{"formula": "bare Ru(0001)", "case": "surface Ru atom (bonded to 9 Ru, and to C and Ru of the adsorbate; level with the adsorbate-free surface's top heavy atom) beside reacted Ru(EtCp)2 (split into C14H16Ru (on Ru) and 2 × H (on Ru)), coverage 0.99 per nm²", "xc": "r²SCAN ΔSCF on r²SCAN+rVV10 geometries", "remark": "its lab check passed, but had no case like this; other products may be lower", "BE(Ru 3d5/2) relative to the Fermi edge with single-line experimental calibration [eV]": 279.66, "Ru 3d5/2 core-level shift with respect to the substrate line [eV]": -0.33, "initial-state term of ΔEB(Ru 3d5/2) relative to the substrate line [eV]": -0.26, "relaxation contribution to the Ru 3d5/2 chemical shift with respect to the substrate peak [eV]": -0.07}